Computed values

Calculations on Sb substituting for Te in Pt2SSe2Te (space group Pm) (1 in 4) with PBE+D3(BJ) yield a density of states within about 0.4 eV of the Fermi level of 0.281 states/eV per atom.
With PBE+D3(BJ), we obtain for a two-dimensional structure of 2H-SSeW (thickness of 3 layers) (remark: doubtful) an ionization potential of 3.70 eV.
With PBEsol, we obtain for trigonal Al3InN6Sc2 (space group P31m, No. 157) a lattice constant a of 5.685 Å and a lattice constant c of 5.354 Å.
With PBE, we obtain for rhombohedral As2Nb3V3 (space group R32, No. 155) a density of states within about 0.4 eV of the Fermi level of 0.665 states/eV per atom.